{"formula": "TaW5", "sg": "P2/m", "xc": "PW91", "calculated band gap [eV]": 0.0}
{"formula": "Ba2SrTi3O9", "sg": "Cmmm", "case": "+1.2% uniaxial strain parallel to [100]", "xc": "DFT-r2SCAN", "calculated band gap [eV]": 2.1}
{"formula": "cubic WO3", "xc": "WC", "calculated band gap [eV]": 0.4, "lab value": "WO3 (phase not stated): band gap = 2.8 eV (indirect, approximate)"}
{"formula": "Pb2TiNbO6", "sg": "P4/mmm", "xc": "PBE+rVV10L", "calculated band gap [eV]": 0.0}
{"formula": "AlN", "sg": "F-43m", "case": "-2% uniaxial strain parallel to [001]", "xc": "PBE0+D4", "calculated band gap [eV]": 5.1, "lab value": "unstrained AlN (zincblende, F-43m): band gap = 5.34 eV"}
{"formula": "ordered PbZr0.5Ti0.5O3", "sg": "Imm2", "case": "sheared by +1.5% between the [001] and [010] axes", "xc": "DFT-PBEsol", "calculated band gap [eV]": 2.4}
{"formula": "PbAl2ZrO6", "sg": "R32", "case": "constrained to the BaAl2ZrO6 lattice", "xc": "DFT-PBE", "calculated band gap [eV]": 2.3}
{"formula": "K2NaScF6", "sg": "I4/mmm", "xc": "DFT-PBE", "calculated band gap [eV]": 6.8}
{"formula": "hexagonal close-packed Y", "case": "-1.5% uniaxial strain parallel to [11-20]", "xc": "DFT (LDA)", "calculated band gap [eV]": 0.0, "lab value": "unstrained Y (α, P63/mmc): band gap = 0 eV (a metal, no gap)"}
{"formula": "GaAl7As8", "sg": "P-4m2", "case": "+2% biaxial strain in the (001) plane", "xc": "DFT-HSE06", "calculated band gap [eV]": 1.9}
{"formula": "ordered Sn0.5Si0.5O2", "sg": "Cmmm", "case": "constrained to the TiSiO4 lattice", "xc": "WC", "calculated band gap [eV]": 3.0}
{"formula": "Ru4Ge3Si", "sg": "R3", "xc": "GW (G₀W₀@PBEsol)", "remark": "doubtful: the step to a band edge, which was taken from another method's bands, may not hold here", "calculated band gap [eV]": 0.3}